| Crystal | Symmetry | System | Method | Remark | Result |
|---|---|---|---|---|---|
| CrSc2SbO8 | Cmmm, No. 65 | neutral Sb-on-Sc antisite (SbSc), 24-atom host supercell | DFT-LDA | - | net spin magnetization integrated over the cell 4 μB; max. atomic spin moment ms 1.966 μB |
| Ta3Nb2VC6 | C2/m | neutral C vacancy (site 2 of 2), 36-atom cell, from the pure elements | GGA-PBEsol | - | defect formation energy 0.32 eV |
| Al3In2As3Sb2 | Imm2, No. 44 | neutral Sb monovacancy (VSb) (next to 4 In), 50-atom host supercell | r2SCAN meta-GGA | - | mean outward relaxation of the nearest neighbours around the defect -0.480 angstrom; largest atomic shift in the host crystal 0.609 angstrom |
| GaRhLa | P63/mmc, No. 194 | (11-20)-oriented surface, 8.7 Å thick | SOGGA | doubtful: the cells may differ in a second way, such as a distortion that only some of them made, so their differences needn't come from the stated change | vacuum work function 3.66 eV |
| Co7Nb2 | C2/m, No. 12 | (001)-oriented surface, 5.8 Å thick | PET-OMat-S (machine-learned potential) | doubtful | surface energy per unit area 2.44 J/m2 |
| SnSrNa2Cl6 | R3, No. 146 | neutral Cl monovacancy (VCl) (site 1 of 2), 30-atom host supercell | HISS | - | calculated width of the largest electronic gap close to EF 2.583 eV; calculated energy gap between occupied and unoccupied states 1.756 eV; net spin magnetization integrated over the cell 1 μB; max. atomic spin moment ms 0.325 μB |
| Nb3TaP4 | P1, No. 1 | neutral Nb monovacancy (VNb) (site 3 of 4), 32-atom host supercell | r2SCAN meta-GGA | - | mean outward relaxation of the nearest neighbours around the defect -0.011 angstrom; largest atomic shift in the host crystal 0.069 angstrom |
| Na5InO4 | Pmmn | (010) surface, 7.6 Å film | HSE06 hybrid DFT | - | calculated smallest valence-to-conduction band gap at the same k-point 2.601 eV |